Simulation summary

Task: estimate the PBEsol result for a BaMoSbO6(11-20) slab in No. 149 (film 5.4 angstroms in thickness) (remark: doubtful).
Answer: density of states N(E) averaged over approximately EF ± 0.2 eV 0.063 states/eV per atom

Q: What does r2SCAN give for Zr incorporated on the Ti sublattice (Zr_Ti) in Ti4Co7Ge6 in No. 229 (1-in-8 replacement)?
A: The density of states N(E) averaged over approximately EF ± 0.4 eV is 0.708 states/eV per atom.

Q: What does MACE-MPA-0 (machine-learned potential) give for TiTa2NbMo4 in No. 166?
A: The bulk modulus is 224 GPa.

Task: estimate the HSE06 result for Zr6FeSb2 in P-62m.
Answer: density of states N(E) averaged over approximately EF ± 0.4 eV 0.655 states/eV per atom

Task: estimate the r2SCAN+SOC result for MgAgBi in F-43m (remark: doubtful: it includes the strain energy of another functional's geometry).
Answer: enthalpy of formation -0.12 eV/atom

Q: What does HSE06 give for a V7Co(100) slab in No. 139 (film 6.2 angstroms in thickness)?
A: The electron work function is 4.85 eV.

Q: What does r2SCAN give for Ta5Fe in No. 123?
A: The density of states N(E) averaged over approximately EF ± 0.2 eV is 0.823 states/eV per atom, the degree of spin polarisation around EF is 6.84 % and the max. atomic spin moment ms is 1.578 μB.

Q: What does r2SCAN give for Mg3BeCd2Se6 in P1?
A: The mean atomic volume is 25.2 Å³ per atom.

Q: What does PET-OMAD-S (machine-learned potential) give for a Hf3C2N(10-10) slab in No. 164 (film 8.4 angstroms in thickness)?
A: The γ_surf is 3.94 J/m2.

Q: What does MS0 give for the (11-20) surface of Mg3Hf2 in R-3m (11.1 Å film)?
A: The density of states N(E) averaged over approximately EF ± 0.2 eV is 0.690 states/eV per atom.

Task: estimate the LDA result for an In2Ga2BAs5(11-20) slab in No. 160 (film 8.0 angstroms in thickness) (remark: doubtful: it includes the strain energy of another functional's geometry).
Answer: γ_surf 0.50 J/m2

Task: estimate the HSE06 result for the neutral Sb vacancy (V_Sb) in La5Si2Sb in No. 69 (supercell size: 32 atoms, reference: pure elements) (remark: doubtful: it includes the strain energy of another functional's geometry).
Answer: formation energy E_f 4.04 eV

Task: estimate the r2SCAN result for Na incorporated on the Si sublattice (Na_Si) (site 2 of 2) in Pd2Si in No. 157 (1-in-9 replacement).
Answer: substitution energy 1.65 eV

Task: estimate the r2SCAN result for Cs2RhF6 in No. 164.
Answer: mean atomic volume 18.4 Å³ per atom

Q: What does PBEsol give for a Ni3Sn2Sb2(010) slab in No. 8 (film 8.1 angstroms in thickness)?
A: The γ_surf is 1.03 J/m2.

Task: estimate the PBEsol result for Li3SbS4 in Pmn21.
Answer: mean atomic volume 21.5 Å³ per atom

Q: What does HSE06 give for the neutral Y vacancy (V_Y) in YMnGe in No. 62 (supercell size: 24 atoms, reference: pure elements) (remark: doubtful: it includes the strain energy of another functional's geometry)?
A: The formation energy E_f is 2.80 eV.

Task: estimate the PBEsol result for Pt substituting for Ag in TiMo5IrAg in Pmm2 (1 in 4).
Answer: substitution energy -2.08 eV

Q: What does HSE06 give for a CsCu2Cl2I(100) slab in No. 11 (film 14.1 angstroms in thickness)?
A: The ionisation energy is 5.42 eV.

Task: estimate the r2SCAN result for Zn incorporated on the Cd sublattice (Zn_Cd) in BeCd3Te4 in No. 215 (1-in-12 replacement) (remark: doubtful).
Answer: substitution energy 0.02 eV

Q: What does HSE06 give for Rh incorporated on the Sr sublattice (Rh_Sr) in cubic perovskite SrSiO3 (1-in-8 replacement)?
A: The cell parameter a is 3.638 Å, the average distance from the impurity site to the 12 nearest atoms is 2.553 Å and the relative change in volume per atom is -0.875 %.

Q: What does r2SCAN give for a BaSrSeTe(11-20) slab in No. 160 (film 7.0 angstroms in thickness)?
A: The γ_surf is 0.68 J/m2.

Task: estimate the r2SCAN+rVV10 result for the (10-10) surface of NiAuSn6 in R-3 (5.5 Å film) (remark: doubtful).
Answer: density of states N(E) averaged over approximately EF ± 0.2 eV 0.406 states/eV per atom

Task: estimate the r2SCAN+D3(BJ) result for InClBr2 in No. 5.
Answer: cell parameter a 6.591 Å, lattice constant b 11.60 Å and lattice constant c 6.574 Å

Q: What does HSE06 give for the (010) surface of SrPt2InSb in P21/m (4.5 Å film) (remark: doubtful: it includes the strain energy of another functional's geometry)?
A: The γ_surf is 0.70 J/m2.

Task: estimate the r2SCAN result for MgAu5Al2 in Cmmm.
Answer: mean separation ⟨d⟩ between gold and its 12 closest neighbors 2.922 Å

Q: What does HSE06 give for a TiTaSb(001) slab in No. 139 (film 21.4 angstroms in thickness)?
A: The electron work function is 3.61 eV.

Q: What does HSE06 give for Mn incorporated on the Cu sublattice (Mn_Cu) in stannite-type Cu2HgSnTe4 (1-in-8 replacement) (remark: doubtful: it includes the strain energy of another functional's geometry)?
A: The substitution energy is -0.23 eV.

Task: estimate the r2SCAN+SOC result for a MoCu4(110) slab in No. 139 (film 7.2 angstroms in thickness) (remark: doubtful: it includes the strain energy of another functional's geometry).
Answer: γ_surf 2.03 J/m2

Task: estimate the HSE06 result for a MgTe(010) slab in No. 59 (film 7.0 angstroms in thickness).
Answer: calculated bandgap energy 3.01 eV
Experiment gives bulk MgTe (phase not stated) a band gap of 3.49 eV.

Q: What does r2SCAN give for WSi4C5 in No. 156?
A: The density of states N(E) averaged over approximately EF ± 0.4 eV is 0.187 states/eV per atom.

Q: What does OFR2 give for ZrNbW4Cr2N4 in I4mm?
A: The density of states N(E) averaged over approximately EF ± 0.4 eV is 0.359 states/eV per atom.